GaBNAs [No. 187] was studied in HSE06+D3, where its calculated E_gap equals 0.56 eV.
Within SCAN, BeZn4Se5 [I-4] (remark: doubtful: it includes the strain energy of another functional's geometry) is found to have a ΔH_f of -0.80 eV/atom.
CaCuNiP2 [No. 119] was studied in PBEsol+DMFT, where its max. long-lived d moment (PM state) equals 0.055 μB, its maximum equal-time d-shell moment equals 0.936 μB and its quasiparticle mass enhancement 1/Z equals 1.145.
In3Al2As3P2 [No. 8] was studied in HSE06, where its m_h* (harmonic average over directions) equals 0.205 mₑ.
ZnHgS2 [No. 156] was studied in PBEsol (remark: doubtful: the gap is so narrow that the bands may be inverted), where its m_h* (harmonic average over directions) equals 0.164 mₑ.
La2Ir [No. 58] was studied in r2SCAN, where its total EPC strength λ equals 0.595 and its mean free path of electrons at 300 K equals 3.342 nm.
Ga4AlN5 [No. 160] was studied in r2SCAN+D3(BJ), where its m_h* (harmonic average over directions) equals 0.494 mₑ.
Within SevenNet-0+D3(BJ) (machine-learned potential), Ga2Te5 [C2/m] is found to have a bulk modulus K of 23 GPa.